Simulation summary

clean (110) surface of molybdenum in comparison with amorphous TiO2 bearing 4.1 OH per square nanometer, initial uptake of MoO2Cl2 with no inhibitor, 10 Pa precursor partial pressure by transition-state theory on r2SCAN+rVV10 (no better than guessing on published processes) (remark: this method missed its lab check on sticking probabilities; first steps on ideal surfaces, not a film's selectivity; one patch of a glass that a learned potential made; this approach missed its lab check on selectivity; uptake on Mo(110) may be too high; uptake on TiO2 may be too high) => log10 of the uptake selectivity for Mo(110) over TiO2 (ratio of rates) at 250 °C 0.0, log10 of the uptake selectivity for Mo(110) over TiO2 (ratio of rates) at 400 °C 0.0, log10 of the uptake selectivity for Mo(110) over TiO2 (ratio of rates) at 550 °C 0.1